Simulation summary

Experiment gives MgS (Fm-3m) a bulk modulus of 78.9 GPa. Calculations on rhombohedral MgS (magnesium sulfide) in R3m, no. 160 with DFT-PBEsol yield a bulk modulus of 58 GPa.
With PET-OMAD-S (machine-learned potential), we obtain for Si3Al5 in Cmmm a bulk modulus of 92 GPa.
With DFT-PBEsol, we obtain for orthorhombic BaBi₂Ca₄O₂ in Pmm2, no. 25 a bulk modulus of 50 GPa.
With DFT-PBEsol, we obtain for cubic Ni₄O₈SiSn in F4̄3m, no. 216 a bulk modulus of 194 GPa.
Calculations on cubic Au₄Bi₃Ca₄Sb in P4̄3m, no. 215 with DFT-HSE06 yield a bulk modulus of 57 GPa.
With DFT-PBEsol, we obtain for tetragonal CuLaY₄ in P4/mmm, no. 123 a bulk modulus of 45 GPa.
Experimentally, Li (Im-3m) has a bulk modulus of 11.5 GPa (compressibility). With PET-OMAD-S (machine-learned potential), we obtain for hcp lithium metal a bulk modulus of 13 GPa.
With DFT-PBEsol, we obtain for monoclinic Cu₂GaInO₄ in C2/m, no. 12 a bulk modulus of 148 GPa.
With MACE-MPA-0 (machine-learned potential), we obtain for monoclinic AuNb₄ in C2/m, no. 12 a bulk modulus of 202 GPa.
Calculations on orthorhombic GaGeMg₂ in Amm2, no. 38 with DFT-PBEsol yield a bulk modulus of 56 GPa.
With PET-OMat-S (machine-learned potential), we obtain for tetragonal AlCo₃Ga₂ in P4/mmm, no. 123 a bulk modulus of 172 GPa.
With DFT-PBEsol, we obtain for orthorhombic CdMgZn₂Zr₂ in Imma, no. 74 a bulk modulus of 80 GPa.